DFT results

trigonal Ti3SbO2 in P-3m1, trigonal
functional: r2SCAN
formation enthalpy: -1.69 eV atom⁻¹

trigonal Zr4Nb5 in P-3m1, trigonal
functional: AM05
calculated energy band gap: 0.00 eV

tetragonal CsRbH2Cl4 in I422, tetragonal, 0.5 GPa
functional: MACE-MPA-0 (machine-learned potential)
volume: 28.3 Å3/atom

monoclinic C4H2N10O7 in Pc, monoclinic
functional: DD-PBE0
calculated energy band gap: 4.48 eV